First-principles data

In6S7 [P21/m], +1.6% uniaxial strain along [010]
functional: r2SCAN meta-GGA
longest distance from In to its first shell of neighbours: 3.112 Å
mean transverse strain: -0.479 %

Hf3Co2Ni2Si5 [Pmm2], at 4 GPa
functional: SevenNet-l3i5 (machine-learned potential)
volume: 15.1 Å³/atom

Ca6HfS8 [Fm-3m], +3% uniaxial strain along [111], other dimensions held
functional: r2SCAN meta-GGA
theoretical smallest direct gap: 2.687 eV

ScOF [Pmmn]
functional: evGW@r2SCAN
theoretical band gap: 8.89 eV